Computed values

With Meep, on r2SCAN, we obtain for Ti3Pd4 in R-3 (gap: HSE06, wavelength: 365, period: 100, width: 30, height: 200) a WGP extinction ratio at 365 nm of 57.5 dB and a wire-grid transmission for the passed polarisation at 365 nm of 54 %.
With Meep, on r2SCAN+rVV10, we obtain for CrTa3S6 in P6322 a WGP extinction ratio at 365 nm of 19.9 dB and a wire-grid transmission for the passed polarisation at 365 nm of 70 %.
Calculations on tetragonal Gd2RuPt in P4/mmm, No. 123 with Meep, on r2SCAN yield a WGP extinction ratio at 365 nm of 28.8 dB and a wire-grid transmission for the passed polarisation at 365 nm of 65 %.
With Meep, on r2SCAN, we obtain for monoclinic V12O29 in C2/m, No. 12 a WGP extinction ratio at 365 nm of 9.9 dB and a wire-grid transmission for the passed polarisation at 365 nm of 79 %.
With Meep, on r2SCAN+rVV10, we obtain for PdInSn2 in P4/mmm a WGP extinction ratio at 365 nm of 28.8 dB and a wire-grid transmission for the passed polarisation at 365 nm of 74 %.
Calculations on tetragonal Na2Mg5Ga3 in I4/mmm, No. 139 with Meep, on r2SCAN yield a WGP extinction ratio at 365 nm of 25.0 dB and a wire-grid transmission for the passed polarisation at 365 nm of 78 %.
With Meep, on r2SCAN, we obtain for hexagonal MnCu4In in P63mc, No. 186 a WGP extinction ratio at 365 nm of 23.5 dB and a wire-grid transmission for the passed polarisation at 365 nm of 66 %.
With Meep, on r2SCAN+U with the gap of HSE06, we obtain for triclinic Cu3ZnV4O14 in P1, No. 1 a WGP extinction ratio at 365 nm of 0.2 dB and a wire-grid transmission for the passed polarisation at 365 nm of 96 %.